Computed values

| Crystal | Space group | Case | Method | Result |
|---|---|---|---|---|
| Si$_{4}$TaZr$_{5}$ | P4/mbm, #127 | - | r2SCAN meta-GGA | volume 18.2 Å³ per atom |
| Ca3NiPd | P21/m | (100) surface, no spin | r2SCAN meta-GGA | surface energy per unit area 0.67 J/m² |
| As$_{2}$MgZn$_{2}$ | P$\bar{3}$m1, #164 | - | r2SCAN+rVV10, without spin-orbit coupling, averaged at 300 K, over all directions | direction-averaged hole mass 0.76 m0 |
| K3AlTe3 | P21/c | - | r2SCAN+rVV10 | E$_{f}$ -1.11 eV per atom |